DFT results

| Crystal | Symmetry | Case | Method | Remark | Result |
|---|---|---|---|---|---|
| Si3N4 | - | N knock-on, β-Si3N4 lattice, site off the triad axes, 3-fold coordinated by Si, cell size 182 atoms, temperature 0 K, [-0.5 1 -0.5 -0.02] knock-on aimed 62° off a bonded neighbour, N atom at a lateral offset of 0.0 Å and a forward distance of 4.8 Å, one event with 29.7 eV transferred to the struck atom | r2SCAN molecular dynamics | - | PE at 2.78 fs, referenced to the perfect lattice 3.31 eV; PE at 3.91 fs, referenced to the perfect lattice 5.33 eV; PE at 5.08 fs, referenced to the perfect lattice 7.29 eV; PE at 8.23 fs, referenced to the perfect lattice 12.72 eV; PE at 11.88 fs, referenced to the perfect lattice 16.93 eV; PE at 17.47 fs, referenced to the perfect lattice 16.08 eV |
| Si | Fd-3m, no. 227 | Si knock-on, E_PKA = 11.9 eV, one run, T = 0 K, 144 atoms, CN = 4 (Si), initial velocity along [0.69 1 -0.38], 54° off the PKA→bonded neighbor vector, impact parameter b = 1.2 Å to Si 4.3 Å ahead | r2SCAN molecular dynamics | - | PE at 36.32 fs, referenced to the perfect lattice 7.77 eV; PE at 57.32 fs, referenced to the perfect lattice 9.21 eV; PE at 85.49 fs, referenced to the perfect lattice 10.50 eV |
| Al2O3 | - | Al knock-on, corundum structure, PKA coordinated by 6 O, 190-atom supercell, T = 0 K, recoil direction about 3° from [11-20] and 29° from the direction to a bonded neighbor, impact parameter 0.2 Å with the Al atom 4.8 Å ahead, single trajectory at a PKA energy of 42.8 eV | r2SCAN molecular dynamics | - | PE at 37.33 fs, referenced to the perfect lattice 26.10 eV; PE at 54.61 fs, referenced to the perfect lattice 27.41 eV; PE at 80.36 fs, referenced to the perfect lattice 22.25 eV; PE at 122.11 fs, referenced to the perfect lattice 21.19 eV; PE at 181.28 fs, referenced to the perfect lattice 18.92 eV; PE at 270.17 fs, referenced to the perfect lattice 16.00 eV |
| AlN | P63mc | recoiling N atom, wurtzite structure, bonded to 4 Al, 192-atom cell at 0 K, kicked along [0.11 0.08 -0.19 -1], 10° from pointing at a bonded neighbour, on a line that passes 0.3 Å from the Al atom 1.9 Å ahead, one trajectory after a recoil of 51.4 eV | r2SCAN molecular dynamics | - | PE at 294.3 fs, referenced to the perfect lattice 20.47 eV |
| HfO2 | - | O knock-on, monoclinic baddeleyite structure, axes a < b < c, β = 99°, bonded to 3 Hf, 192-atom cell at 0 K, kicked about 3° off the line of one of its bonds, away from that neighbour, 33° from pointing at a bonded neighbour, 112° from the c axis, on a line that passes 1.0 Å from the O atom 2.3 Å ahead, one trajectory after a recoil of 29.7 eV | RPBE on r2SCAN geometries | not checked against measurements | maximum potential energy along the trajectory relative to the perfect crystal 20.69 eV |
| ordered Si0.5Ge0.5 | F-43m, no. 216 | Si knock-on, one simulation of a primary knock-on atom with 4 bonds to germanium, 0 K cell of 144 atoms, launched with 18.8 eV roughly 3° off [100] and 53° from head-on toward a bonded neighbor, launch line passing 1.8 Å from the germanium atom 4.2 Å ahead | PBEsol on r2SCAN geometries | not checked against measurements | maximum potential energy along the trajectory relative to the perfect crystal 13.32 eV |
| SiC | P6_3mc, no. 186 | C knock-on, 4H polytype, on one of the polytype's inequivalent sites, bonded to 4 Si, 192-atom cell at 0 K, kicked about 3° off [11-20], 36° from pointing at a bonded neighbour, on a line that passes 0.2 Å from the C atom 3.1 Å ahead, one trajectory after a recoil of 20.6 eV | r2SCAN molecular dynamics | - | PE at 2.47 fs, referenced to the perfect lattice 2.62 eV; PE at 3.72 fs, referenced to the perfect lattice 5.68 eV; PE at 5.03 fs, referenced to the perfect lattice 8.51 eV; PE at 7.22 fs, referenced to the perfect lattice 8.80 eV; PE at 10.72 fs, referenced to the perfect lattice 9.21 eV; PE at 16.62 fs, referenced to the perfect lattice 14.47 eV |
| MgO | Fm-3m, no. 225 | Mg knock-on, one simulation of a primary knock-on atom with 6 bonds to oxygen, 0 K cell of 184 atoms, launched with 67.5 eV roughly 3° off [111] and 52° from head-on toward a bonded neighbor, launch line passing 0.2 Å from the oxygen atom 3.6 Å ahead | r2SCAN molecular dynamics | - | PE at 34.33 fs, referenced to the perfect lattice 35.30 eV; PE at 50.86 fs, referenced to the perfect lattice 45.35 eV; PE at 77.13 fs, referenced to the perfect lattice 41.54 eV; PE at 114.33 fs, referenced to the perfect lattice 27.47 eV; PE at 171.17 fs, referenced to the perfect lattice 26.89 eV; PE at 256.66 fs, referenced to the perfect lattice 23.51 eV |